Computed values

crystal & symmetry & case & theory & remark & energy of formation [eV] \\
\hline
AgCu3In & P-1 & neutral In-on-Cu antisite (site 4 of 4), 30-atom cell, from the pure elements & SG4 & doubtful: it includes the strain energy of another functional's geometry & 0.18 \\
orthorhombic ordered Cd$_{0.25}$Zn$_{0.75}$Se & Pmm2 & neutral point defect Zn$_{\mathrm{Cd}}$, 32 atoms per supercell, pure elements as reference & hybrid DFT (HSE06) & doubtful: it includes the strain energy of another functional's geometry & -0.31 \\